At the HISS level, a vacant O site near the amorphous SiO2/monolayer MoS2 interface (1.8 Å deep in a-SiO2, measured from interface 1) (remark: one site in one model; includes a wider rearrangement of the stack; the same calculation in HSE06 missed its lab check) shows a (+2/0) charge transition level above the VBM of monolayer MoS2 of 0.37 eV. According to r²SCAN, an O atom (bonded to 2 Ga and 2 Zn; 3.23 Å from the defect) at an O vacancy holding one H (charge -1; as H on metal; the missing O was bonded to 4 Zn; nearest metals Zn at 1.6 Å, Zn at 1.7 Å, Zn at 1.7 Å, Zn at 2.2 Å and Zn at 3.5 Å) in a-GaZnO (Ga:Zn = 1:5) (remark: such values missed their lab check; a learned potential made the glass; metals trap two of the electrons, and in HSE06 such forms are almost never as stable as charge +1) has a NQCC C_Q for ¹⁷O of 2.40 MHz and an electric-field-gradient (EFG) asymmetry η of 0.78. According to r2SCAN + Kubo-Greenwood on PBEsol geometries, a random distribution of Nb on the Ir sublattice of iridium (Ir) (#225) (concentration of 12.0 per 100 host sites, no thermal vibrations, isotropic average) (remark: spin-orbit coupling, which is left out, would probably raise it) has an electrical resistivity in the T → 0 limit of 35.0 μΩ-cm and a ρ_res/c (c = defect concentration) of 2.9 μΩ cm per % of sites. At the r2SCAN+rVV10//rev-vdW-DF2 level, the reaction SiH3N(CH3)2* → SiH2N(CH3)2* + H* on Si-terminated tetragonal WSi2(112) precovered with 14.5 F per nm² (1.24 nm² cell) (remark: the same calculation in rev-vdW-DF2 missed its lab check on clean surfaces' barriers; the layer has a lower arrangement that the search missed; the surface itself rearranges; the layer rearranges into a higher form than its reference, and a lower one may exist; may include a further rebuilding of the surface; it binds differently on the clean surface) shows a coverage-induced shift of the transition-state energy from its clean-surface value, both relative to the gas phase of 0.95 eV. At the r2SCAN+rVV10//rev-vdW-DF2 level, the surface step MoO2Cl2* + B* → MoO2Cl* + BCl* on an Mo(110) slab carrying 23.2 preadsorbed B atoms per nm² (1.12 nm² of surface per periodic cell) (remark: the same calculation in rev-vdW-DF2 missed its lab check on clean surfaces' barriers; the barrier may be far too high, as the path may not begin at the reactant's lowest pose) shows an E_a relative to separately adsorbed reactants of 1.19 eV and a coverage-induced shift of the transition-state energy from its clean-surface value, both relative to the gas phase of 2.93 eV. At the r2SCAN+rVV10 level, a neutral Cd atom on In's site in adsorbate-free InP(110) (cell cross-section 1.47 nm² parallel to the surface) shows a q_Bader(Cd), first atomic layer of 0.58 e, a QTAIM charge of the Cd atom in the second atomic layer of 0.60 e, a q_Bader(Cd), third atomic layer of 0.62 e, a Bader charge of Cd in layer 4 of 0.63 e and a sixth-layer Cd Bader charge of 0.63 e. According to r2SCAN+rVV10//rev-vdW-DF2, the dissociation of adsorbed CH3CHCH3 into adsorbed CH3CHCH2 and H on the N/Ti-terminated TiN(100) surface (remark: the same calculation in rev-vdW-DF2 missed its lab check) has an activation energy from the adsorbed reactant of 1.35 eV. At the PW6B95-D3(BJ)//ωB97X-D3(BJ) level, the exchange reaction Hf(CH3O)4(g) + GeH4(g) → HfH(CH3O)3(g) + GeH3OCH3(g) (remark: not checked against measurements) shows a 298 K reaction enthalpy of 141.5 kJ/mol. According to DLPNO-CCSD(T)/CBS//B3LYP-D4 plus ωB97M-V/SMD solvation, Si cluster model SiH(SiH3)F-H undergoing Si-H oxidation by H2O2 in water (stepwise oxidation mechanism, 3 additional explicit waters, etchant concentration 1 mol/L) (remark: this method missed its lab check) has an overall free-energy barrier ΔG‡ (25 °C, largest climb from the reactants or any earlier minimum) of 110.6 kJ/mol and a log10 of the Eyring rate constant per bond (s⁻¹) at 25 °C and 1 M etchant of -6.6. According to r2SCAN+rVV10 on rev-vdW-DF2 geometries, an ordered monolayer of the thiol C6HF5S (R-SH → RS* + ½ H2, R = pentafluorophenyl) on (110) face of bare tantalum (packing density 4.35 molecules/nm², 2 per supercell) (remark: this kind of calculation missed its lab check; such changes were mostly too negative) has a Φ_coated − Φ_uncoated of -0.44 eV. At the RPBE + transition-state theory with r2SCAN vibrations level, Al_Ir-V_Ir pair in Al3Ir (#194) (remark: the same calculation in r2SCAN missed its lab check on diffusion in compounds; its lowest form is Al vacancy plus 2 × Al on Ir's site; a lower path may exist; may depend on the cell's size; may not be converged with the cell's size; the crystal distorts easily, so it may depend on the cell; an unusually large prefactor, for which the harmonic approximation is untested) shows a lg D of the migrating defect in the [001] direction (c axis), D in cm² s⁻¹, 300 °C of -29.0. According to PBEsol at r2SCAN's lattice, P on Al's site in alpha-Al2O3 (R-3c) (charge -2, C3 symmetry, atom: the defect's P, with 3 O as neighbours) has a highest single-atom vibrational wavenumber with all other atoms frozen of 368 1/cm. At the rev-vdW-DF2 level, the reaction SiI2CH2CHCH2* → SiICH2CHCH2* + I* on Co/Si-terminated CoSi2(110) (remark: not checked against measurements; the surface itself rearranges) shows an energy of reaction with all species adsorbed separately of -0.16 eV. According to RPBE on rescaled r2SCAN geometries, a Cl interstitial defect in niobium mononitride (NbN) (#187) (Cl kicks out one N and occupies its site, HCl and H2 partial pressures of 1 bar each, neglecting compound formation) (remark: not checked against measurements; the small cell strains the interstitial, raising its energy) has a common logarithm of the equilibrium Cl-to-host atom ratio in solid solution at 100 °C of -126.4, a common logarithm of the equilibrium Cl-to-host atom ratio in solid solution at 400 °C of -72.3 and a common logarithm of the equilibrium Cl-to-host atom ratio in solid solution at 800 °C of -47.2. According to r²SCAN, an In atom (bonded to 5 O; to 6 O without the defect; 3.70 Å from the defect) at interstitial H (charge +1; as a hydroxyl; nearest metals In at 2.6 Å, In at 2.7 Å, In at 2.7 Å, In at 2.9 Å and In at 2.9 Å) in In2O3 in the amorphous state (remark: not checked against measurements; a learned potential made the glass; without the cell's charged background, about 0.2 eV higher per unit of positive charge; with the core hole its sign may differ) has an In 1s binding energy shift in the initial-state approximation, relative to the In mean in the pristine film of -0.03 eV and a ΔE_B(In 1s, initial state) with respect to the same site in the defect-free cell of 0.21 eV. According to DD-PBE0 on HSE06 geometries, a defect pair of O-site N and O-site N in zircon-type ZrSiO4 (charge +1, spin 1/2, about C1 symmetry, nucleus: Zr with 7 O at 2.10 to 2.29 Å and 1 N at 2.43 Å, 3.3 Å from the atom with the most spin) (remark: a lower, rearranged state exists) has an e²qQ/h (⁹¹Zr) of -30.1 MHz and a N↑ − N↓ in the atom's Voronoi cell of 0.030 electrons. According to r2SCAN+rVV10, the band of the N-C stretch of CH2 bonded to C and N (mixed with the N-C stretch of CH3 bonded to N; 3 modes per cell) at the reacting site after the step Si-H* + Hf(NEtMe)4 → Si-Hf(NEtMe)3* + HNEtMe on fully H-covered Si(111) surface (one terminal H per first-layer Si) (cell covering 1.2 square nanometres) (remark: not checked against measurements; the product may have lower forms) has an infrared intensity I_⊥ (per cell, field perpendicular to the surface plane) of 12 km/mol. At the HSE06 on r2SCAN geometries level, a Zn atom (bonded to 4 O; 3.90 Å from the defect) at an O vacancy holding one H (charge +1; as H on metal; the missing O was bonded to 4 In; nearest metals In at 2.0 Å, In at 2.0 Å, In at 2.3 Å, In at 3.6 Å and In at 3.6 Å) in non-crystalline In–Ga–Zn oxide with [In]:[Ga]:[Zn] = 5:1:3 (remark: such values missed their lab check; a learned potential made the glass) shows a C_Q (e²qQ/h) of ⁶⁷Zn of 14.7 MHz. At the HSE level, interstitial hydrogen near the interface between SiO2 and Ge(001) (depth of 0.4 Å in amorphous SiO2 from interface 2, 1 O neighbor(s) in charge state +1, 1 O neighbor(s) in charge state -1) (remark: one site in one model; shallow levels aren't counted; includes a wider rearrangement of the stack; its rebonding leaves an atom further out short of a bond; the H stays a proton, with its electrons on the stack's own atoms; its depth differs with its charge) shows a thermodynamically stable charge state with the Fermi level at the Ge valence band maximum of 1 e and a q(E_F = E_C), Ge of -1 e. At the optB88-vdW on rev-vdW-DF2 geometries level, an ordered monolayer of the thiol C8H18S (R-SH → RS* + H*, R = octyl, H* on a surface anion) on unfunctionalized RuO2(110) (packing density 2.55 molecules/nm², 1 per supercell) (remark: not checked against measurements; r2SCAN+rVV10's magnetism here may be an artefact; noisy by about 0.05 eV) shows a work function of the surface without the monolayer of 5.75 eV. At the r2SCAN+rVV10//rev-vdW-DF2 level, the reaction SiH2Cl2* → SiHCl2* + H* on Ru/Si-terminated CsCl-type RuSi(110) with 6.2 CO per nm² preadsorbed (0.97 nm² of surface per periodic cell) (remark: not checked against measurements) shows an energy of reaction with all species adsorbed separately of -0.45 eV. At the r2SCAN+rVV10 with HSE06 band edges level, a C interstitial defect in 2H-molybdenum diselenide (remark: not converged with the cell's size; a lower state may be missing; a charge may not be stable) shows a trap level E_t − E_v (+/0) of 0.07 eV and a trap depth E_c − E_t (+/0) of 1.32 eV. At the r2SCAN ΔSCF on r2SCAN+rVV10 geometries level, a C atom (bonded to 2 H, N and C) of intact adsorbed (3-aminopropyl)triethoxysilane on 1 ML H(fcc)/Ru(0001) (θ = 0.63 nm⁻²) (remark: not checked against measurements; at best metastable, as a reacted form is lower) shows a core-level C 1s binding-energy shift (relative to C bonded to 2 H, N and C in gaseous APTES, after adding the adsorbate-free surface's work function) of -0.40 eV, an initial-state part of the C 1s shift (relative to C bonded to 2 H, N and C in gaseous APTES, after adding the adsorbate-free surface's work function) of 1.50 eV and a final-state (screening) part of the C 1s shift (relative to C bonded to 2 H, N and C in gaseous APTES, after adding the adsorbate-free surface's work function) of -1.90 eV. At the r²SCAN level, a defect pair of O-site F and a Ge vacancy in α-quartz germania (#152) (charge -1, atom: O with 1 O at 1.48 Å and 1 Ge at 1.82 Å, part of the defect) shows a ground-state q_Bader(O) of -0.58 e and an O Bader charge variation ΔQ with respect to the perfect lattice of 0.68 e. At the PBEsol ΔSCF on r2SCAN+rVV10 geometries level, a surface Zr atom (bonded to 6 O, and to I of the adsorbate; 1.5 Å below the adsorbate-free surface's top heavy atom) beside intact adsorbed SiH2I2 on hydroxylated monoclinic ZrO2(-111) surface (4.5 bridging OH/nm²) (θ = 0.75 nm⁻²) (remark: its lab check passed, but had no case like this; at best metastable, as a reacted form is lower; a bond of the surface opens; less sure for a transition metal in a compound) shows a ΔE_B(Zr 3d5/2) relative to the substrate line of 0.06 eV. According to transition-state theory on rev-vdW-DF2//r2SCAN+rVV10, the reaction O-Mn(EtCp)* + H2O → O-Mn(OH)* + EtCpH (co-reactant's ligand exchange; following O-H* + Mn(EtCp)2 → O-Mn(EtCp)* + EtCpH; the grafted Mn is bonded to one O and one OH of the surface) on α-cristobalite SiO2(101) with 4.9 single silanols per nm² (1.63 nm² cell) (remark: r2SCAN+rVV10 missed its lab check on barriers; the products lie above the transition state) has a lg(k/s⁻¹), adsorbed state → TS, at 300 °C of 8.0 and a lg(k/s⁻¹), adsorbed state → TS, at 400 °C of 8.6. According to DD-PBE0 on HSE06 geometries, a defect pair of P-site O and P-site Te in zincblende gallium(III) phosphide (charge +1, spin 1/2, about C1 symmetry, nucleus: Ga with 3 P at 2.36 to 2.37 Å, with the most spin) (remark: this charge is never the stable one; the isotropic part lacks core polarization) has an isotropic hf interaction constant a of ⁶⁹Ga of 1453 MHz and a Ga-69 dipolar hyperfine constant A_dip (A∥ = A_iso + 2A_dip) of 74.3 MHz. According to HSE, a Ga DB (N_3 back-bonds) with added Cl, SiO2 on polar GaN, near-interface (0.6 Å into the GaN from its (0001) gallium-face interface with SiO2 (interface 1)) (remark: one site in one model; the passivant doesn't stay bonded at the defect; the defect moves or rebonds away from this site) has an integrated spin density in charge state -1 of 1 μ_B, a shortest bond length of the Cl atom, to Ga, charge state -1 of 2.258 Å, a net atomic charge on the Cl atom from IAO population analysis, charge state -1 of -0.17 e and a maximum Hirshfeld spin moment on a single atom (Ga), charge state -1 of 0.51 μ_B. According to r2SCAN with a full core hole, an O atom (neighbours Ga at 1.95 Å (which has 4 O), Ga at 1.98 Å (5 O), Ga at 2.01 Å (5 O), Ga at 2.27 Å (5 O); 3.87 Å from the defect) at an O vacancy (charge +2; the missing O was bonded to 1 In and 2 Ga; nearest metals Ga at 2.4 Å, Ga at 2.6 Å, In at 2.6 Å, In at 3.0 Å and Ga at 3.1 Å) in a-InGaO (In:Ga = 1:5) (broadened by 1 eV, energy scale aligned to the experimental peak of ZnO) (remark: such values missed their lab check; a learned potential made the glass; includes a lasting rearrangement of the glass) has an onset energy of the oxygen K-edge NEXAFS spectrum at the 0.25 Mb level of 532.62 eV, a center of gravity of the O K-edge absorption from 528 to 548 eV of 538.79 eV, an E_peak (O K-edge XAS, peak 1 of 3) of 534.9 eV, an E_peak (O K-edge XAS, 2nd of 3 peaks) of 541.4 eV and an energy of the 3rd of 3 absorption maxima at the oxygen K edge of 546.2 eV. According to ωB97X-D3(BJ), the PtClF5···SiCl3F product complex formed by gas-phase ligand exchange between PtF6 and SiCl4 (triplet multiplicity) has a ΔS with respect to the free reactants at 298 K and 1 bar of -122.5 J/(mol K), a net Hirshfeld charge on the first reactant moiety of -0.50 e and a total spin population on the atoms of the first reactant of 1.04. According to rev-vdW-DF2, CH3N(CH3)CH2CHCH2 adsorbed on the (010) surface of NiSi with mixed Ni/Si termination (lattice parameters b < a < c) (remark: this method missed its lab check on binding energies) has a free energy of adsorption with harmonic vibrational contributions at 200 °C and 10 Pa of -1.27 eV, a free energy of adsorption with harmonic vibrational contributions at 300 °C and 10 Pa of -0.94 eV and a free energy of adsorption with harmonic vibrational contributions at 400 °C and 10 Pa of -0.62 eV. According to HSE06 on r2SCAN geometries, an O atom (neighbours Ga at 1.98 Å (which has 5 O), Ga at 2.05 Å (4 O), In at 2.08 Å (3 O); 2.33 Å from the defect) at an O vacancy with one H 2.5 Å away (charge 0; as H on metal; the missing O was bonded to 1 In, 1 Ga and 1 Zn; the metals nearest to the vacant site are In at 2.0 Å, Zn at 2.2 Å, In at 2.6 Å, Ga at 3.1 Å and Zn at 3.1 Å) in low-density non-crystalline InGaZnO4 (mass density 5.24 g/cm³) (remark: not checked against measurements; a learned potential made the glass; this form is never the stable one in HSE06) has an oxygen-17 isotropic hyperfine coupling (HFC) of -18.1 MHz, a smallest-magnitude principal value of the ¹⁷O hyperfine tensor of -5.6 MHz, a principal ¹⁷O HFCC (middle in magnitude) of -6.2 MHz and a ¹⁷O hyperfine coupling A_zz (largest-magnitude principal value) of -42.6 MHz.